GaGeSb (P-3m1, No. 164); r²SCAN+rVV10; rigidity modulus: 36.2 GPa; Young's modulus E: 89.9 GPa; Poisson's ratio ν: 0.24; density: 5.49 g cm⁻³; inverse volume compressibility: 58.3 GPa; universal elastic anisotropy index: 0.38
ZnVF<sub>6</sub> (C2/m, No. 12); r²SCAN+U; local magnetic moment on V: 0.79 μB
Ba<sub>4</sub>FeTa<sub>10</sub>O<sub>30</sub> (Imm2, No. 44); r²SCAN+U; magnitude of the Fe spin magnetic moment with spin-orbit coupling: 3.53 μB; total spin moment M<sub>spin</sub> with spin–orbit coupling (SOC): 4.00 μB per formula unit
VMnRh<sub>4</sub>Ga<sub>2</sub> (P4/mmm, No. 123); r²SCAN; local magnetic moment on V: 1.01 μB; local magnetic moment on Mn: 3.91 μB; local magnetic moment on Rh: 0.29 μB
SrMn<sub>2</sub>P<sub>2</sub> (I4/mmm, No. 139); HSE06; calculated energy gap: 1.1 eV
La<sub>6</sub>Bi<sub>2</sub>As<sub>3</sub>Te (C2/m, No. 12); r²SCAN+rVV10; calculated energy gap: 0.0 eV
Ca<sub>2</sub>Si<sub>5</sub>N<sub>8</sub> (Cc, No. 9); r²SCAN; 44 component of the elastic stiffness tensor in Voigt notation: 109 GPa; 55 component of the elastic stiffness tensor in Voigt notation: 107 GPa; 66 component of the elastic stiffness tensor in Voigt notation: 79.0 GPa; 15 component of the elastic stiffness tensor in Voigt notation: 5.5 GPa; 25 component of the elastic stiffness tensor in Voigt notation: -0.9 GPa; 35 component of the elastic stiffness tensor in Voigt notation: -20.0 GPa
AlAtBr<sub>6</sub> (P2<sub>1</sub>, No. 4); r²SCAN+rVV10; cell volume per atom: 34 Å3/atom
Cs<sub>4</sub>AuSb (C2/c, No. 15); r²SCAN; mean atoms-in-molecules (AIM) basin volume for Cs: 44.7 Å³; mean atoms-in-molecules (AIM) basin volume for Au: 41.7 Å³; mean atoms-in-molecules (AIM) basin volume for Sb: 77.5 Å³
Rb3V3O8 (P-3m1); r²SCAN+U; convex hull distance ΔE<sub>hull</sub>: 0.0 meV/atom; density: 4.04 g cm⁻³
DyIr3B2 (P6/mmm); r²SCAN (remark: 4f levels left out); calculated energy gap: 0.0 eV
RbAcGeSe<sub>4</sub> (P2<sub>1</sub>/m, No. 11); r²SCAN+rVV10; principal EFG component V<sub>zz</sub> at the Ge site: -2.47 ×10²¹ V/m²; electric field gradient asymmetry η at the germanium nucleus: 0.93; unsigned quadrupole coupling constant (QCC) of Ge: 11.7 MHz; max. NQR freq. (Ge): 1.81 MHz
C<sub>6</sub>H<sub>9</sub>ClN<sub>2</sub> (P-1, No. 2); r²SCAN+rVV10; principal EFG component V<sub>zz</sub> at the Cl site: 34.0 ×10²¹ V/m²; electric field gradient asymmetry η at the chlorine nucleus: 0.01; unsigned quadrupole coupling constant (QCC) of Cl: 67.3 MHz; max. NQR freq. (Cl): 33.6 MHz
LaAuBi (P6<sub>3</sub>/mmc, No. 194); r²SCAN+rVV10; enthalpy of formation: -1.0 eV per atom
Ti4TaAl3 (P4/mmm); r²SCAN; bulk modulus: 125 GPa
rutile FeF2 (P42/mnm); r²SCAN+U; principal EFG component V<sub>zz</sub> at the Fe site: 16.4 ×10²¹ V/m²; electric field gradient asymmetry η at the iron nucleus: 0.28; principal EFG component V<sub>zz</sub> at the F site: -6.01 ×10²¹ V/m²; electric field gradient asymmetry η at the fluorine nucleus: 0.51
La<sub>3</sub>Pd<sub>4</sub>Al<sub>4</sub> (I-43m, No. 217); r²SCAN; free-carrier plasma frequency: 2.56 eV; root mean square (RMS) electron velocity on the Fermi surface: 2.10 ×10⁵ m/s; figure of merit ρ<sub>0λ</sub>: 18.4 ×10⁻¹⁶ Ω m²
La<sub>5</sub>Cu<sub>2</sub>Ag<sub>5</sub> (C2/m, No. 12); r²SCAN; C<sub>abs</sub>/V of a small sphere in water (400–700 nm): 30 μm²/μm³; C<sub>abs</sub>/V of a small sphere in water (700–1350 nm): 4.7 μm²/μm³
BaCrP<sub>2</sub>O<sub>7</sub> (P-1, No. 2); r²SCAN+U; per-atom electron population of the occupied Ba(5p) states: 6.0; normalized first moment of the occupied Ba 5p projected density of states about the VBM: -12.32 eV; per-atom electron population of the occupied Cr(3d) states: 4.4; normalized first moment of the occupied Cr 3d projected density of states about the VBM: -1.27 eV; per-atom electron population of the occupied P(3p) states: 1.1; normalized first moment of the occupied P 3p projected density of states about the VBM: -7.25 eV
MgTiRh<sub>2</sub> (P4/mmm, No. 123); r²SCAN; rigidity modulus: 81.5 GPa; Young's modulus E: 209 GPa; Poisson's ratio ν: 0.28; density: 7.84 g cm⁻³; inverse volume compressibility: 159 GPa; universal elastic anisotropy index: 0.07
CsTlAgCl3 (P21/m); r²SCAN+rVV10 shifted to the HSE06 gap; n(0): 1.80; high-frequency dielectric constant: 3.24; RI at 589 nm: 1.84; long-wavelength Δn: 0.028; birefringence at 589 nm: 0.034; Abbe value: 26
SrCaAl<sub>4</sub>O<sub>8</sub> (Imm2, No. 44); r²SCAN; cell volume per atom: 13 Å3/atom
La<sub>4</sub>NS<sub>3</sub>Cl<sub>3</sub> (P6<sub>3</sub>mc, No. 186); r²SCAN; per-atom electron population of the occupied La(5d) states: 1.5; normalized first moment of the occupied La 5d projected density of states about the VBM: -2.58 eV; per-atom electron population of the occupied La(4f) states: 0.2; normalized first moment of the occupied La 4f projected density of states about the VBM: -1.21 eV; per-atom electron population of the occupied N(2p) states: 3.8; normalized first moment of the occupied N 2p projected density of states about the VBM: -0.96 eV
FePdPt<sub>2</sub>O<sub>6</sub> (Cmmm, No. 65); HSE06; calculated lowest direct bandgap: 1.92 eV; calculated electronic band gap E<sub>g</sub> with SOC included: 1.73 eV